Simulation summary

Formula  Space group  Method  Theoretical density [g cm⁻³]  Decomposition energy (negative if stable) [meV/atom]  Cohesive energy [eV atom⁻¹]
Ir15MnLa16O48  P-1  DFT-r2SCAN  9.69  75  6.15
CuCsTeS3  P213  r²SCAN+rVV10  3.81  53  3.28